1. MgZrZn2 in P4/mmm: r2SCAN meta-GGA elastic constant C11 168 GPa, elastic constant C12 17.5 GPa, elastic constant C13 75.7 GPa, elastic constant C33 124 GPa, elastic constant C44 82.8 GPa, elastic constant C66 45.6 GPa
2. Ru2Zn6Ga in C2/m: r2SCAN meta-GGA elastic constant C11 194 GPa, elastic constant C12 108 GPa, elastic constant C13 89.6 GPa, elastic constant C22 169 GPa, elastic constant C23 146 GPa, elastic constant C33 188 GPa
3. Ti3TaC4 in Cmmm: r2SCAN meta-GGA elastic constant C11 564 GPa, elastic constant C12 133 GPa, elastic constant C13 144 GPa, elastic constant C22 587 GPa, elastic constant C23 132 GPa, elastic constant C33 571 GPa
4. Mg2IrAu in I4/mmm: r2SCAN meta-GGA elastic constant C11 203 GPa, elastic constant C12 80.9 GPa, elastic constant C13 110 GPa, elastic constant C33 150 GPa, elastic constant C44 85.2 GPa, elastic constant C66 73.3 GPa
5. Y5BTe4 in I4: r2SCAN+rVV10 elastic constant C11 126 GPa, elastic constant C12 34.6 GPa, elastic constant C13 25.9 GPa, elastic constant C33 144 GPa, elastic constant C44 29.7 GPa, elastic constant C66 33.8 GPa
6. Al2Si4O10(O2) in P-1: r2SCAN+rVV10 elastic constant C24 9.8 GPa, elastic constant C25 5.3 GPa, elastic constant C26 -4.0 GPa, elastic constant C34 1.0 GPa, elastic constant C35 1.1 GPa, elastic constant C36 5.1 GPa
7. Zr2Zn3Al3 in Pmmm: r2SCAN meta-GGA elastic constant C44 87.6 GPa, elastic constant C55 88.2 GPa, elastic constant C66 91.4 GPa
8. Li2Cu5Si4O14 in P-1: r2SCAN meta-GGA elastic constant C11 147 GPa, elastic constant C12 60.1 GPa, elastic constant C13 47.2 GPa, elastic constant C22 139 GPa, elastic constant C23 73.6 GPa, elastic constant C33 220 GPa
9. NiCoSnF6 in P312: r2SCAN+U elastic constant C11 121 GPa, elastic constant C12 73.1 GPa, elastic constant C13 65.8 GPa, elastic constant C33 82.0 GPa, elastic constant C44 32.8 GPa, elastic constant C15 -9.5 GPa
10. SnBiP in C2/m: r2SCAN+rVV10 elastic constant C46 9.7 GPa
11. SrCa3Rh in P-1: r2SCAN meta-GGA elastic constant C11 35.3 GPa, elastic constant C12 13.9 GPa, elastic constant C13 12.9 GPa, elastic constant C22 43.6 GPa, elastic constant C23 10.1 GPa, elastic constant C33 42.2 GPa
12. RhV4S8 in P-1: r2SCAN meta-GGA elastic constant C44 55.1 GPa, elastic constant C55 47.5 GPa, elastic constant C66 42.1 GPa, elastic constant C14 4.1 GPa, elastic constant C15 9.0 GPa, elastic constant C16 4.6 GPa
13. CaLaFeSnO6 in Pc: r2SCAN+U elastic constant C44 97.2 GPa, elastic constant C55 83.9 GPa, elastic constant C66 75.5 GPa, elastic constant C15 1.9 GPa, elastic constant C25 3.1 GPa, elastic constant C35 -4.2 GPa
14. TiSe2 in R-3m: r2SCAN+rVV10 elastic constant C11 113 GPa, elastic constant C12 25.3 GPa, elastic constant C13 10.2 GPa, elastic constant C33 39.4 GPa, elastic constant C44 4.6 GPa, elastic constant C14 -1.0 GPa
15. CaPtInGa in C2/m: r2SCAN meta-GGA elastic constant C44 61.2 GPa, elastic constant C55 36.7 GPa, elastic constant C66 29.5 GPa, elastic constant C15 -6.6 GPa, elastic constant C25 3.9 GPa, elastic constant C35 -6.8 GPa
16. ZnNi3B4O10 in P1: r2SCAN+U elastic constant C11 196 GPa, elastic constant C12 86.7 GPa, elastic constant C13 109 GPa, elastic constant C22 300 GPa, elastic constant C23 125 GPa, elastic constant C33 284 GPa